Relaxed structures from a DFT study of Ni on Ga's site at the Ga core of the Lomer edge dislocation in GaAs (F-43m)

They can include metastable forms and reference structures, such as a clean host or a free molecule. Learned potentials proposed many of the starting structures, and made any amorphous part.

The defect in the dipole's cell (As280Ga279Ni, net moment 1 μB), relaxed in r2SCAN:
560
Lattice="19.9079 -20.1493 -2.0116 19.9108 20.1493 1.9971 0 0 16.0337" pbc="T T T"
Ga 1.531 -0.773 -0.056
Ga 19.952 -18.017 -0.012
As 22.042 -16.574 -0.013
As 18.073 -16.525 -0.013
Ga 20.442 -12.263 -0.013
Ga 24.434 -12.291 -0.012
Ga 16.552 -12.158 -0.014
Ga 12.63 -11.98 -0.006
As 26.512 -10.888 -0.011
As 18.534 -10.764 -0.011
As 22.453 -10.821 -0.012
As 10.614 -10.672 -0.004
As 14.643 -10.689 -0.011
Ga 8.626 -6.67 -0.003
Ga 12.599 -6.676 -0.005
Ga 16.498 -6.567 -0.007
Ga 20.368 -6.481 -0.009
Ga 24.377 -6.473 -0.01
Ga 28.468 -6.379 -0.011
Ga 32.582 -6.378 -0.011
As 10.613 -5.363 -0.004
As 6.721 -5.213 -0.006
As 14.504 -5.225 -0.006
As 18.356 -5.041 -0.007
As 22.317 -5.031 -0.008
As 26.355 -4.977 -0.01
As 34.689 -4.976 -0.012
As 30.523 -4.855 -0.012
Ga 9.398 -1.234 -0.004
Ga 11.833 -1.235 -0.002
Ga 5.545 -0.812 -0.006
Ga 15.68 -0.821 -0.006
Ga 19.692 -0.743 -0.007
Ga 23.727 -0.699 -0.008
Ga 37.32 -0.708 -0.023
Ga 27.817 -0.621 -0.01
Ga 33.229 -0.623 -0.013
As 19.549 -19.409 1.995
Ga 22.261 -15.153 1.994
Ga 18.293 -15.107 1.995
As 20.329 -13.684 1.994
As 24.347 -13.744 1.993
As 16.477 -13.527 1.997
Ga 18.532 -9.37 1.996
Ga 22.454 -9.375 1.994
Ga 26.5 -9.398 1.993
Ga 10.613 -9.329 2
Ga 14.632 -9.344 1.997
As 8.602 -8.012 2.001
As 12.628 -8.022 1.998
As 16.58 -7.939 1.997
As 20.471 -7.907 1.996
As 24.462 -7.934 1.994
As 28.511 -7.877 1.993
Ga 10.617 -4.029 2
Ga 6.841 -3.855 2.001
Ga 14.388 -3.863 1.998
Ga 18.161 -3.627 1.997
Ga 22.13 -3.598 1.996
Ga 26.22 -3.521 1.994
Ga 34.829 -3.521 1.991
Ga 30.526 -3.362 1.993
As 8.792 -2.511 1.999
As 12.44 -2.513 2.001
As 5.116 -2.207 1.999
As 16.112 -2.214 1.998
As 20.049 -2.149 1.997
As 24.057 -2.119 1.996
As 36.988 -2.12 1.988
As 28.221 -2.024 1.994
As 32.825 -2.025 1.992
Ga 8.183 1.909 2
Ga 13.049 1.912 1.999
Ga 4.051 2.085 1.99
Ga 17.18 2.099 1.998
Ga 21.191 2.147 1.997
Ga 25.127 2.207 1.997
Ga 35.919 2.198 1.987
Ga 28.79 2.682 1.994
Ga 32.256 2.682 1.993
As 10.618 3.107 2
As 6.239 3.464 1.998
As 14.993 3.468 1.999
As 19.098 3.585 1.998
As 23.067 3.639 1.998
As 26.768 3.935 1.995
As 34.281 3.93 1.992
As 30.523 4.28 1.994
Ga 8.605 7.719 2.002
Ga 12.636 7.72 2.001
Ga 16.711 7.868 1.999
Ga 20.701 7.903 1.998
Ga 24.593 8.011 1.996
Ga 28.507 8.175 1.995
As 10.619 9.244 2.001
As 14.631 9.266 2
As 18.688 9.34 1.999
As 22.608 9.401 1.997
As 26.499 9.477 1.996
Ga 24.627 13.612 1.984
Ga 16.762 13.682 1.999
Ga 20.767 13.686 1.996
As 18.815 15.126 1.994
As 22.767 15.147 1.977
Ga 19.951 -18.016 4.002
As 22.042 -16.573 4
As 18.072 -16.523 4.001
Ga 20.442 -12.263 4.001
Ga 24.433 -12.291 3.999
Ga 16.551 -12.157 4.007
Ga 12.629 -11.979 4.005
As 26.511 -10.888 3.997
As 18.533 -10.764 4.002
As 22.453 -10.821 3.999
As 10.612 -10.671 4.006
As 14.642 -10.688 4.005
Ga 8.63 -6.67 4.006
Ga 12.601 -6.677 4.002
Ga 16.499 -6.568 4.001
Ga 20.368 -6.481 4
Ga 24.377 -6.473 3.998
Ga 28.468 -6.38 3.997
Ga 32.582 -6.378 3.997
As 10.616 -5.363 4.003
As 6.724 -5.217 4.006
As 14.505 -5.226 4.002
As 18.356 -5.041 4.001
As 22.318 -5.031 4
As 26.355 -4.977 3.998
As 34.691 -4.975 3.996
As 30.524 -4.856 3.997
Ga 9.399 -1.236 4.003
Ga 11.834 -1.236 4.005
Ga 5.549 -0.821 4.007
Ga 15.679 -0.822 4.002
Ga 1.536 -0.745 4.008
Ga 19.692 -0.743 4.001
Ga 23.727 -0.699 4
Ga 37.318 -0.705 3.994
Ga 27.817 -0.621 3.998
Ga 33.229 -0.623 3.996
As 7.748 0.529 4.005
As 13.483 0.53 4.003
As 3.672 0.694 4.006
As 17.555 0.695 4.002
As 21.585 0.745 4.001
As 25.621 0.818 4
As 35.425 0.814 3.994
As 29.28 1.344 3.998
As 31.767 1.344 3.997
Ga 10.618 4.634 4.004
Ga 6.403 4.902 4.005
Ga 14.832 4.911 4.003
Ga 18.884 5.01 4.003
Ga 22.849 5.056 4.002
Ga 26.677 5.308 4
Ga 34.37 5.302 3.996
Ga 30.522 5.581 3.999
As 8.582 6.211 4.004
As 12.653 6.214 4.004
As 16.795 6.413 4.003
As 20.813 6.48 4.003
As 24.663 6.635 4.001
As 28.512 6.843 4.001
As 32.534 6.837 3.997
Ga 10.619 10.748 4.005
Ga 14.642 10.756 4.004
Ga 18.686 10.787 4.002
Ga 22.608 10.798 4
Ga 26.504 10.83 3.997
As 16.675 12.221 4.003
As 24.553 12.237 3.993
As 12.63 12.274 4.004
As 20.669 12.258 4
Ga 22.974 16.533 3.999
Ga 19.01 16.552 3.999
As 21.086 18.007 3.988
As 19.55 -19.413 6.005
Ga 22.264 -15.157 6.009
Ga 18.304 -15.127 6.017
As 20.331 -13.688 6.007
As 24.349 -13.745 6.003
As 16.487 -13.539 6.014
Ga 18.532 -9.367 6.005
Ga 22.455 -9.374 6.003
Ga 26.501 -9.398 6.002
Ga 10.612 -9.328 6.01
Ga 14.629 -9.337 6.007
As 8.601 -8.011 6.011
As 12.624 -8.017 6.008
As 16.579 -7.937 6.006
As 20.471 -7.905 6.004
As 24.463 -7.934 6.002
As 28.511 -7.877 6.001
Ga 10.618 -4.029 6.007
Ga 6.842 -3.856 6.011
Ga 14.388 -3.864 6.006
Ga 18.161 -3.627 6.005
Ga 22.13 -3.599 6.004
Ga 26.22 -3.521 6.002
Ga 34.829 -3.522 6.001
Ga 30.525 -3.362 6.001
As 8.792 -2.51 6.008
As 12.441 -2.513 6.009
As 5.117 -2.207 6.015
As 16.112 -2.215 6.006
As 20.049 -2.15 6.005
As 24.057 -2.119 6.004
As 36.988 -2.119 6.001
As 28.221 -2.024 6.002
As 32.825 -2.025 6
Ga 8.183 1.909 6.01
Ga 13.049 1.912 6.008
Ga 4.051 2.085 6.023
Ga 17.18 2.099 6.006
Ga 21.191 2.146 6.005
Ga 25.127 2.207 6.005
Ga 35.92 2.199 6
Ga 28.79 2.682 6.003
Ga 32.257 2.682 6.002
As 10.618 3.107 6.008
As 6.239 3.464 6.011
As 14.993 3.467 6.008
As 19.097 3.585 6.006
As 23.067 3.638 6.006
As 26.768 3.934 6.003
As 34.281 3.93 6.001
As 30.523 4.279 6.002
Ga 8.604 7.718 6.007
Ga 12.635 7.719 6.007
Ga 16.711 7.868 6.007
Ga 20.702 7.905 6.006
Ga 24.593 8.014 6.005
Ga 28.502 8.181 6.004
As 10.618 9.244 6.007
As 14.631 9.266 6.008
As 18.689 9.341 6.007
As 22.609 9.404 6.006
As 26.494 9.486 6.006
Ga 24.638 13.596 6.006
Ga 16.763 13.681 6.008
Ga 20.769 13.679 6.007
As 18.819 15.126 6.007
As 22.78 15.122 6.008
Ga 19.982 -18.062 8.036
As 18.094 -16.556 8.027
As 22.056 -16.586 8.009
Ga 20.442 -12.26 8.009
Ga 24.435 -12.292 8.008
Ga 16.549 -12.151 8.012
Ga 12.63 -11.979 8.013
As 26.512 -10.887 8.006
As 18.534 -10.761 8.01
As 22.454 -10.82 8.007
As 10.613 -10.672 8.014
As 14.64 -10.684 8.011
Ga 8.627 -6.67 8.016
Ga 12.598 -6.674 8.012
Ga 16.498 -6.567 8.01
Ga 20.368 -6.48 8.008
Ga 24.378 -6.472 8.007
Ga 28.468 -6.38 8.006
Ga 32.581 -6.379 8.004
As 10.611 -5.36 8.013
As 6.72 -5.213 8.018
As 14.504 -5.225 8.011
As 18.356 -5.04 8.009
As 22.318 -5.03 8.008
As 26.355 -4.977 8.006
As 34.689 -4.977 8.004
As 30.523 -4.856 8.006
Ga 9.399 -1.234 8.011
Ga 11.834 -1.236 8.013
Ga 5.546 -0.811 8.021
Ga 15.679 -0.821 8.01
Ga 19.692 -0.743 8.01
Ga 23.727 -0.699 8.008
Ga 37.32 -0.707 8.012
Ga 27.817 -0.621 8.007
Ga 33.229 -0.623 8.006
As 7.75 0.532 8.016
As 13.483 0.53 8.012
As 3.666 0.701 8.039
As 17.556 0.695 8.01
As 21.586 0.745 8.009
As 25.621 0.817 8.009
As 35.426 0.812 8.004
As 29.28 1.344 8.007
As 31.768 1.344 8.006
Ga 10.622 4.636 8.011
Ga 6.415 4.913 8.011
Ga 14.833 4.911 8.011
Ga 18.885 5.01 8.01
Ga 22.85 5.056 8.01
Ga 26.678 5.308 8.008
Ga 34.373 5.3 8.006
Ga 30.523 5.58 8.006
As 8.589 6.218 8.01
As 12.655 6.215 8.012
As 16.796 6.413 8.011
As 20.813 6.48 8.01
As 24.664 6.634 8.009
As 28.513 6.842 8.007
As 32.536 6.835 8.006
Ga 10.618 10.748 8.012
Ga 14.642 10.756 8.012
Ga 18.686 10.787 8.013
Ga 22.607 10.798 8.012
Ga 26.503 10.831 8.014
As 16.675 12.222 8.012
As 24.552 12.238 8.019
As 12.63 12.274 8.012
As 20.668 12.258 8.014
Ga 22.975 16.534 8.016
Ga 19.011 16.552 8.015
As 21.086 18.008 8.024
Ga 1.53 -0.768 8.073
As 19.657 -19.546 10.008
Ga 22.261 -15.159 10.01
Ga 18.298 -15.115 10.012
As 20.332 -13.685 10.011
As 24.349 -13.746 10.01
As 16.481 -13.532 10.014
Ga 18.532 -9.366 10.013
Ga 22.455 -9.373 10.011
Ga 26.502 -9.397 10.01
Ga 10.613 -9.329 10.018
Ga 14.629 -9.336 10.015
As 8.601 -8.013 10.019
As 12.623 -8.017 10.016
As 16.579 -7.936 10.014
As 20.472 -7.904 10.013
As 24.464 -7.933 10.011
As 28.511 -7.877 10.01
Ga 10.613 -4.028 10.017
Ga 6.839 -3.853 10.024
Ga 14.388 -3.862 10.015
Ga 18.161 -3.627 10.013
Ga 22.13 -3.598 10.012
Ga 26.22 -3.521 10.011
Ga 34.83 -3.521 10.008
Ga 30.526 -3.361 10.01
As 8.788 -2.505 10.017
As 12.439 -2.514 10.017
As 5.117 -2.193 10.03
As 16.112 -2.214 10.015
As 20.049 -2.149 10.014
As 24.057 -2.119 10.012
As 36.985 -2.129 10.011
As 28.221 -2.024 10.011
As 32.823 -2.027 10.009
Ga 8.198 1.918 10.018
Ga 13.052 1.912 10.016
Ga 17.181 2.099 10.014
Ga 21.192 2.146 10.013
Ga 25.128 2.206 10.013
Ga 35.925 2.192 10.013
Ga 28.793 2.682 10.011
Ga 32.26 2.681 10.01
As 10.627 3.112 10.016
As 6.264 3.48 10.014
As 14.995 3.468 10.016
As 19.098 3.585 10.015
As 23.068 3.639 10.014
As 26.77 3.933 10.012
As 34.287 3.927 10.01
As 30.527 4.279 10.01
Ga 8.606 7.721 10.016
Ga 12.636 7.72 10.016
Ga 16.711 7.868 10.016
Ga 20.701 7.903 10.014
Ga 24.592 8.011 10.013
Ga 28.506 8.175 10.012
As 10.62 9.245 10.016
As 14.631 9.267 10.016
As 18.688 9.34 10.016
As 22.608 9.401 10.014
As 26.498 9.477 10.013
Ga 24.626 13.613 10.029
Ga 16.762 13.682 10.017
Ga 20.767 13.686 10.019
As 18.815 15.126 10.02
As 22.765 15.151 10.039
Ga 4.095 2.096 10.055
Ga 19.987 -18.066 11.988
As 18.096 -16.56 11.994
As 22.057 -16.587 12.01
Ga 20.442 -12.26 12.014
Ga 24.435 -12.292 12.013
Ga 16.549 -12.151 12.017
Ga 12.63 -11.979 12.02
As 26.512 -10.887 12.014
As 18.534 -10.761 12.016
As 22.454 -10.82 12.014
As 10.613 -10.672 12.022
As 14.64 -10.684 12.018
Ga 8.628 -6.671 12.024
Ga 12.599 -6.673 12.02
Ga 16.498 -6.566 12.018
Ga 20.368 -6.48 12.016
Ga 24.378 -6.472 12.015
Ga 28.469 -6.379 12.014
Ga 32.584 -6.378 12.014
As 10.611 -5.36 12.021
As 6.721 -5.217 12.024
As 14.504 -5.224 12.02
As 18.356 -5.04 12.018
As 22.318 -5.03 12.017
As 26.355 -4.977 12.015
As 34.69 -4.976 12.013
As 30.524 -4.855 12.014
Ga 9.398 -1.235 12.022
Ga 11.836 -1.239 12.022
Ga 5.539 -0.777 12.025
Ga 15.68 -0.821 12.019
Ni 1.637 -0.717 12.025
Ga 19.692 -0.743 12.018
Ga 23.727 -0.699 12.017
Ga 37.355 -0.708 12.011
Ga 27.818 -0.621 12.015
Ga 33.236 -0.626 12.012
As 7.76 0.542 12.022
As 13.483 0.529 12.021
As 3.629 0.707 12.022
As 17.556 0.695 12.018
As 21.586 0.745 12.018
As 25.622 0.818 12.017
As 35.442 0.8 12.011
As 29.284 1.342 12.014
As 31.772 1.342 12.014
Ga 10.624 4.638 12.021
Ga 6.419 4.915 12.022
Ga 14.834 4.911 12.02
Ga 18.885 5.01 12.019
Ga 22.849 5.055 12.018
Ga 26.678 5.307 12.016
Ga 34.372 5.301 12.013
Ga 30.524 5.579 12.014
As 8.592 6.221 12.021
As 12.656 6.216 12.021
As 16.797 6.414 12.02
As 20.813 6.479 12.019
As 24.663 6.633 12.017
As 28.514 6.84 12.016
As 32.536 6.836 12.014
Ga 10.619 10.748 12.021
Ga 14.643 10.757 12.02
Ga 18.685 10.787 12.02
Ga 22.604 10.796 12.019
Ga 26.507 10.823 12.018
As 16.675 12.222 12.021
As 24.556 12.227 12.02
As 12.63 12.274 12.021
As 20.666 12.258 12.021
Ga 19.033 16.569 12.018
Ga 22.946 16.59 12.052
As 21.041 18.079 12.145
As 19.552 -19.416 14.018
Ga 22.264 -15.158 14.012
Ga 18.305 -15.129 14.005
As 20.332 -13.689 14.014
As 24.35 -13.745 14.017
As 16.488 -13.541 14.012
Ga 18.532 -9.366 14.02
Ga 22.455 -9.374 14.018
Ga 26.501 -9.397 14.019
Ga 10.613 -9.329 14.026
Ga 14.629 -9.337 14.022
As 8.601 -8.013 14.027
As 12.624 -8.018 14.023
As 16.579 -7.937 14.022
As 20.471 -7.905 14.021
As 24.463 -7.933 14.019
As 28.511 -7.877 14.019
Ga 10.612 -4.029 14.027
Ga 6.837 -3.852 14.024
Ga 14.388 -3.862 14.024
Ga 18.161 -3.627 14.022
Ga 22.13 -3.598 14.021
Ga 26.22 -3.521 14.019
Ga 34.831 -3.52 14.018
Ga 30.526 -3.361 14.018
As 8.789 -2.507 14.024
As 12.437 -2.515 14.029
As 5.115 -2.195 14.018
As 16.112 -2.214 14.024
As 20.049 -2.149 14.022
As 24.057 -2.118 14.021
As 36.987 -2.129 14.011
As 28.221 -2.024 14.019
As 32.824 -2.026 14.017
Ga 8.2 1.918 14.026
Ga 13.052 1.912 14.025
Ga 4.096 2.094 13.992
Ga 17.181 2.099 14.023
Ga 21.192 2.146 14.022
Ga 25.129 2.206 14.021
Ga 35.925 2.191 14.009
Ga 28.793 2.681 14.018
Ga 32.261 2.68 14.018
As 10.627 3.112 14.027
As 6.264 3.479 14.028
As 14.995 3.468 14.025
As 19.098 3.585 14.023
As 23.068 3.638 14.023
As 26.77 3.933 14.02
As 34.287 3.926 14.016
As 30.527 4.278 14.018
Ga 8.606 7.721 14.027
Ga 12.637 7.721 14.026
Ga 16.711 7.868 14.024
Ga 20.7 7.903 14.023
Ga 24.592 8.011 14.021
Ga 28.506 8.175 14.02
As 10.62 9.245 14.026
As 14.631 9.267 14.025
As 18.688 9.34 14.024
As 22.607 9.401 14.022
As 26.498 9.477 14.021
Ga 24.633 13.599 14.023
Ga 16.767 13.685 14.025
Ga 20.762 13.688 14.023
As 18.813 15.132 14.024
As 22.776 15.128 14.024
As 21.041 18.075 15.899
As 7.749 0.533 16.027
As 13.484 0.53 16.029
As 3.666 0.7 16.008
As 17.556 0.695 16.027
As 21.586 0.745 16.026
As 25.621 0.818 16.026
As 35.426 0.812 16.017
As 29.28 1.344 16.023
As 31.767 1.344 16.023
Ga 10.623 4.637 16.032
Ga 6.415 4.912 16.032
Ga 14.833 4.911 16.029
Ga 18.885 5.01 16.028
Ga 22.849 5.055 16.027
Ga 26.678 5.307 16.024
Ga 34.374 5.299 16.019
Ga 30.525 5.578 16.022
As 8.589 6.218 16.033
As 12.655 6.216 16.03
As 16.796 6.413 16.028
As 20.813 6.479 16.027
As 24.664 6.633 16.025
As 28.514 6.84 16.024
As 32.537 6.835 16.021
Ga 10.619 10.748 16.031
Ga 14.643 10.757 16.029
Ga 18.686 10.787 16.029
Ga 22.604 10.796 16.026
Ga 26.508 10.823 16.026
As 16.675 12.222 16.028
As 24.556 12.227 16.025
As 12.63 12.274 16.03
As 20.667 12.258 16.026
Ga 19.035 16.568 16.031
Ga 22.944 16.587 16.001
